Calculated properties

BiSnMoO6 [P42nm] | r2SCAN+U | number of 5p electrons per tin atom in filled states: 0.9 | normalized first moment of the occupied Sn 5p projected density of states about the VBM: -5.55 eV | number of 4d electrons per molybdenum atom in filled states: 3.5 | normalized first moment of the occupied Mo 4d projected density of states about the VBM: -4.81 eV | number of 2p electrons per oxygen atom in filled states: 4.9 | normalized first moment of the occupied O 2p projected density of states about the VBM: -3.97 eV
Pd4AgSe [P21/m] | r²SCAN | number of 4d electrons per palladium atom in filled states: 9.3 | centroid of the occupied Pd 4d PDOS (EF = 0): -2.41 eV | number of 4d electrons per silver atom in filled states: 9.9 | centroid of the occupied Ag 4d PDOS (EF = 0): -4.03 eV | number of 4p electrons per selenium atom in filled states: 4.2 | centroid of the occupied Se 4p PDOS (EF = 0): -4.75 eV